Computed values

the 4H-SiC(0001) surface with one OH on every topmost Si atom, after substitution of F for 1.0 OH per nm² (lateral cell area of 0.98 nm²) was studied in rev-vdW-DF2//r2SCAN+rVV10 (remark: on the hexagonally stacked one of this polytype's two terraces; r2SCAN+rVV10 missed its lab check on level shifts; the starting surface has a lower form), where its ΔV_vac relative to the unmodified surface, referenced to the bulk-like potential in the slab interior equals 0.10 eV.
An O atom (neighbours Zn at 1.93 Å (which has 4 O), Zn at 1.97 Å (4 O), In at 2.08 Å (5 O)) in a-InZnO (In:Zn = 1:5) (quenched, defect-free, sample ID 1) was studied in LAK ΔSCF on r2SCAN geometries (remark: not checked against measurements; a learned potential made the glass), where its EB(O 1s) − ⟨EB(O 1s, defect-free film)⟩ equals -0.30 eV.
the gas-phase dissociative electron attachment e⁻ + AsHF → AsH⁻ + F was studied in PBE0-D3(BJ)//ωB97X-D3(BJ) (remark: not checked against measurements), where its thermochemical threshold at 0 K equals 3.12 eV.
The oxygen self-interstitial in ferroelectric orthorhombic HfO₂ (charge -1, spin 1/2, about C1 symmetry, nucleus: O with 3 Hf at 2.01 to 2.22 Å, 3.93 Å from the atom with the most spin) was studied in r2SCAN on HSE06 geometries (remark: this charge is never the stable one; the electron may be partly the host's own; in a test radical the isotropic part was over 25% off the all-electron value), where its isotropic ¹⁷O hyperfine constant A_iso equals -3.44 MHz and its A_dip(¹⁷O) (A∥ = A_iso + 2A_dip) equals -4.01 MHz.
The etch step (*Si)3SiH + HF(g) + HF(g) → (*Si)3SiF + HF(g) + H2(g) (HF replacing H, with a second HF as the proton's relay) on Si(111) with one H on each top Si atom (lateral cell area of 1.15 nm²) was studied in transition-state theory on ωB97M-V//r2SCAN+rVV10 (remark: r2SCAN+rVV10 missed its lab check on barriers), where its log10 of the unimolecular rate constant in s⁻¹ at 25 °C, adsorbed state to transition state equals -12.9, its log10 of the unimolecular rate constant in s⁻¹ at 250 °C, adsorbed state to transition state equals -2.6 and its log10 of the unimolecular rate constant in s⁻¹ at 600 °C, adsorbed state to transition state equals 2.7.
Within rev-vdW-DF2, the reaction CH2CCH* → CHCCH* + H* on Rh(211) is found to have a dTS(C-H), breaking bond of 1.59 angstrom, a magnitude of the imaginary vibrational wavenumber at the saddle point, slab kept rigid of 823 cm-1, a net QTAIM charge on the adsorbate in the transition state of -0.47 e and a zero-point energy correction to the forward activation energy of -0.15 eV.
Within r2SCAN meta-GGA, an O atom (bonded to 4 In; 3.39 Å from the defect) at an O vacancy (charge 0; the missing O was bonded to 2 In and 1 Ga; nearest metals In at 1.7 Å, In at 1.7 Å, Ga at 2.6 Å, Ga at 3.1 Å and Ga at 3.3 Å) in a-InGaO (In:Ga = 2:1) (remark: such values missed their lab check; a learned potential made the glass; it may ionize in a larger cell) is found to have a ¹⁷O NMR quadrupolar coupling parameter C_Q of 2.03 MHz and an asymmetry parameter of the nuclear quadrupole interaction of 0.50.
Within ωB97M-V/C-PCM//B3LYP-D4, Ge–Si bond oxidation by aqueous H₂O₂/HF in the Ge(SiH₃)(OH)₂-SiH₃ cluster model of SiGe (3 extra explicit H2O, preassociated etchant at 1 mol/L, multistep oxidation) (remark: this method missed its lab check; ωB97M-V's barriers for Ge and SiGe are far above those from measured etch rates) is found to have a Δ‡G at 25 °C (greatest increase from the reactants or any preceding local minimum) of 62.5 kJ/mol and a per-bond log10 TST rate (rate in s⁻¹) for 1 M preassociated etchant at T = 25 °C of 1.9.
P42/nmc tetragonal Hf₀.₅Zr₀.₅O₂ containing 6.25% germanium on the metal sites (0% biaxial strain relative to the polar phase's (111) plane, lowest-energy orientation for this phase, one Hf₁₅Zr₁₅Ge₂O₆₄ SQS cell) was studied in DFT (PBEsol) (remark: the same calculation in r2SCAN+rVV10 missed its lab check), where its energy above the polar Pca2_1 film equals 7.6 meV per formula unit.
A Ga atom (with a share of the trapped electrons; neighbours O at 1.82, 2.00 and 2.01 Å; H at 2.18 Å; nearest metal Ga at 2.46 Å; 1.61 Å from the defect) at an O vacancy holding one H (charge -1; as H on metal; the missing O was bonded to 2 Ga and 1 Zn; nearest metals Ga at 1.6 Å, Ga at 1.7 Å, Zn at 2.1 Å, Zn at 2.6 Å and Zn at 3.5 Å) in amorphous Ga-Zn oxide (Ga:Zn = 1:2) was studied in r2SCAN ΔSCF (remark: not checked against measurements; a learned potential made the glass; metals trap two of the electrons, and in HSE06 such forms are almost never as stable as charge +1; without the cell's charged background, about 0.2 eV higher per unit of positive charge), where its EB(Ga 2p) − ⟨EB(Ga 2p, defect-free film)⟩ equals -0.22 eV.
Within B2GP-PLYP-D3(BJ)//ωB97X-D3(BJ), the gas-phase DI channel e⁻ + ReO₃H → 2e⁻ + ReO₂H⁺ + O (remark: not checked against measurements) is found to have a thermochemical threshold at 0 K of 16.05 eV.
Within ωB97M-V//ωB97X-D3(BJ), gaseous cyclohexanone is found to have an O 2p AO contribution to the ionized MO (vertical ionization) of 64 %, a C 2p AO contribution to the ionized MO (vertical ionization) of 27 %, a H 1s AO contribution to the ionized MO (vertical ionization) of 5 % and a hole-orbital RMS radius (vertical ionisation) of 1.6 angstrom.
a shorted capacitor of tetragonal (P4mm) PbTiO3 (001) between RuO2-ended SrRuO3(001) electrodes (17 cation planes thick, ending in PbO, cubic perovskite SrRuO3 strained to fit the film, abrupt single-domain model, with Ba in place of all the outermost cations at its top interface, polarized toward the top interface, planes counted from the interface that the polarization points away from) was studied in r2SCAN+rVV10 (remark: not checked against measurements), where its layer-resolved out-of-plane cation–anion polar shift (cation layer 13) equals 0.21 angstrom, its layer-resolved out-of-plane cation–anion polar shift (cation layer 14) equals 0.18 angstrom, its layer-resolved out-of-plane cation–anion polar shift (cation layer 15) equals 0.20 angstrom, its layer-resolved out-of-plane cation–anion polar shift (cation layer 16) equals 0.16 angstrom and its layer-resolved out-of-plane cation–anion polar shift (cation layer 17) equals 0.21 angstrom.
Within r2SCAN with HSE06 band edges, carbon in an interstitial position in YAl₃N₄ (Cm) (alloy with ordered site occupancies) (remark: a lower state may be missing; an unsure finite-size correction; the host's gap may be too narrow) is found to have a trap level Et − Ev (2+/4+) of 0.75 eV and a trap depth Ec − Et (2+/4+) of 2.96 eV.
Within PBEsol on r2SCAN geometries, Te substituting for Ir at the unstable stacking fault for 1/6[112̄] slip on (111) in Ir (Fm3̄m) (remark: not checked against measurements) is found to have a segregation energy at the site closest to the fault plane (negative = bound) of -0.527 eV.
Within r2SCAN+rVV10, the reaction O-H* + Y(MeCp)3 → O-Y(MeCp)2* + MeCpH (first ligand exchange) on α-cristobalite SiO₂(101) with single silanols (one OH per surface Si) at 4.9 per nm² (1.63 nm² slab cell) (remark: not checked against measurements) is found to have an E_ads before reaction (negative = bound) of -1.41 eV, a reaction energy from separated reactants to separated products of -0.80 eV, a reaction energy from separated reactants to separated products, best site found of -1.14 eV, an energy of reaction from isolated reactants to adsorbed products, before any product desorbs of -1.58 eV and an E_des of the gaseous product of 0.78 eV.
Within r2SCAN meta-GGA, an O atom (bonded to 1 In and 2 Zn; 3.22 Å from the defect) at an O vacancy (charge 0; the missing O was bonded to 2 In and 1 Zn; nearest metals In at 1.7 Å, Zn at 2.0 Å, In at 2.2 Å, In at 3.1 Å and Zn at 3.8 Å) in a-InZnO (In:Zn = 1:1) (remark: not checked against measurements; a learned potential made the glass; with the core hole its sign may differ) is found to have an O 1s XPS binding energy shift (initial-state approximation) referenced to the mean of all O sites in the defect-free film of -0.30 eV and a change in the atom's initial-state O 1s binding energy on introducing the defect of 0.04 eV.
the reaction Mo((CH3)3CN)2(N(CH3)2)2* → Mo(CH3C(CH2)(CH3)N)((CH3)3CN)(N(CH3)2)2* + H* on Mo/N-terminated β-Mo2N(001) was studied in rev-vdW-DF2 (remark: this method puts whole depositions too far uphill), where its reaction energy with each species adsorbed separately equals -0.19 eV.
A Ga atom (bonded to 4 O; 3.61 Å from the defect) at an O vacancy holding one H (charge -1; as H on metal; the missing O was bonded to 3 In and 1 Ga; nearest metals In at 1.6 Å, In at 1.8 Å, In at 2.2 Å, Zn at 3.5 Å and Ga at 3.6 Å) in InGaZnO₄ in the amorphous phase was studied in r2SCAN meta-GGA (remark: such values missed their lab check; a learned potential made the glass; metals trap two of the electrons, and in HSE06 such forms are almost never as stable as charge +1), where its ⁷¹Ga quadrupolar coupling constant C_Q equals -12.2 MHz and its asymmetry parameter of the nuclear quadrupole interaction equals 0.48.
Within rev-vdW-DF2, subsurface interstitial F under the Al/Ir-terminated IrAl(110) surface (the most weakly bound atom of an adsorbed layer of 9.8 F atoms/nm² (5 per cell), with the others left on the surface, most stable site 2.15 to 4.3 Å deep) (remark: the layer reconstructs the surface, and other reconstructions may be lower; a whole plane shifted sideways, so it may depend on the slab's size; metastable, as a structure with a displaced host atom lies over 1 eV lower) is found to have a Δz of F from the topmost clean-surface atoms (positive outward) of -2.76 angstrom, a d_min(F–Al) of 1.79 angstrom, a shortest distance from this fluorine atom to another fluorine atom of the layer of 4.89 angstrom and an atoms-in-molecules (AIM) charge of fluorine of -0.93 e.
Within RPBE on rescaled rev-vdW-DF2 geometries, substitutional Cu at a top-layer Al site of the Al/Ru-terminated RuAl(110) surface (remark: the same calculation in rev-vdW-DF2 missed its lab check on pure metals) is found to have a reaction energy ΔE for host + Cu(s) → Cu-substituted host + Al(s) of 1.91 eV and an E_segr from a like site at 4.2 Å depth to this site (negative if exothermic) of -0.26 eV.
Within ωB97M-V//ωB97X-D3(BJ), an intermediate of the gas-phase oxidative addition Rh(acac)(CO) + SiH2Cl2 → Rh(SiH2Cl)(acac)Cl(CO) (singlet, with both the old and the new bonds; acac: acetylacetonate) (remark: not checked against measurements) is found to have a relative enthalpy ΔH at 298 K (isolated reactants taken as zero) of -85.9 kJ/mol.
an isolated pair of neutral K and Tc atoms (lowest electronic state found, relative to the separate atoms) was studied in scalar-relativistic CCSD(T) (remark: not checked against measurements), where its interaction potential at an internuclear distance of 2.2 Å equals 1.217 eV.
Within rev-vdW-DF2, the cyclic adsorbate CH₂CH₂CH₂CH₂CHCH on the Si termination of TiSi(210) (lattice constants a > c > b) (remark: this method missed its lab check) is found to have an adsorption energy E_ads (negative = bound) of -0.83 eV and an E_f (vs. CH₄(g), H₂(g)) of 4.40 eV.
Within r2SCAN+rVV10//rev-vdW-DF2, the reaction Ti(N(CH3)2)2(Cp)* → Ti(N(CH3)2)2* + (Cp)* on Al-terminated Al3Ti(110) (remark: the same calculation in rev-vdW-DF2 missed its lab check; may include the slab's own magnetism; the saddle has no imaginary mode on a rigid slab; a much lower path may exist; DFT didn't follow the whole path) is found to have a forward barrier Ea,fwd, referenced to the adsorbed reactant of 1.88 eV.
gaseous Ni(MeCp)(allyl) (name: (allyl)(methylcyclopentadienyl)nickel) was studied in ωB97M-V//ωB97X-D3(BJ) (remark: not checked against measurements; the double hybrid and the other functionals disagree), where its ionisation energy (vertical) equals 6.84 eV and its first VDE of the corresponding monoanion equals 1.14 eV.
The reaction O-[C4H12NSi]* + MoO2Br2 → O-MoOBr2(O[C4H12NSi])* at a full inhibitor layer of bis(dimethylamino)dimethylsilane (bound by SiMe2(NMe2)2 + H* → SiC4H12N* + C2H7N; 1.8 per nm²) on amorphous Al₂O₃ surface bearing 7.2 OH groups per nm² (lateral cell area: 1.11 nm²) was studied in HSE06-D3(BJ)//r2SCAN+rVV10 (remark: not checked against measurements; from a constrained structure, not a true saddle; one patch of a glass that a learned potential made; the slab has a lower form), where its apparent barrier (transition state vs. separated reactants) equals 1.11 eV and its reaction barrier from the adsorbed state equals 2.64 eV.
Zr₂Ni₁₂P₇ (P6̄) (structure optimized with r2SCAN) was studied in r2SCAN meta-GGA, where its ρ₀λ product along a (constant mean free path approximation) equals 59.9 ×10⁻¹⁶ Ω m², its resistivity–mean free path product for transport along c, constant-λ approximation equals 23.4 ×10⁻¹⁶ Ω m² and its ρλ product (constant mean free path, from the direction-averaged conductivity) equals 39.4 ×10⁻¹⁶ Ω m².
Within scalar-relativistic PBE0, an isolated neutral Rb–Te atom pair (classical trajectories on the repulsive branch of the lowest potential curve found, at the stated c.m. energy) (remark: not checked against measurements) is found to have a diffusion cross section at 100 eV of 5.63 Å², a diffusion cross section at 300 eV of 3.42 Å², a diffusion cross section at 1000 eV of 1.85 Å² and a diffusion cross section at 3000 eV of 0.972 Å².
Within CCSD(T)//ωB97X-D3(BJ), dissociative electron capture by gaseous NiCl₂(PH₃) to give NiCl(PH₃)⁻ and atomic chlorine (remark: not checked against measurements; a large triples correction) is found to have a thermochemical threshold at 0 K of 1.11 eV.
A Ga atom (bonded to 4 O; 3.53 Å from the defect) at an O vacancy holding one H (charge +1; as H on metal; the missing O was bonded to 1 In and 2 Ga; nearest metals Ga at 2.0 Å, In at 2.0 Å, Ga at 2.4 Å, Ga at 3.5 Å and Zn at 3.5 Å) in amorphous mixed oxide of indium, gallium and zinc in the atomic proportions 2:3:1 was studied in HSE06 on r2SCAN geometries (remark: such values missed their lab check; a learned potential made the glass), where its ⁷¹Ga quadrupolar coupling constant C_Q equals 9.7 MHz.
the aqueous cleavage of the Si-O bond of SiF3-OSi(OH)3 (a cluster model of SiO2) by OH⁻ with N(CH3)4⁺ (3 further explicit waters, etchant at 1 mol/L, its parts already together, associative path) was studied in ωB97M-V/SMD//B3LYP-D4 (remark: this method missed its lab check; the vibrations don't confirm a saddle), where its ΔEel(separated reactants → TS4, Si–O scission) equals -131.8 kJ/mol.